Computed values

## LaPt$_{3}$B [#191]
r²SCAN results
density of states within about 0.2 eV of the Fermi level: 0.401 states/eV per atom

## InB$_{2}$Sb$_{3}$ [#44]
GGA-PBE results
remark: doubtful
density of states within about 0.2 eV of the Fermi level: 0.114 states/eV per atom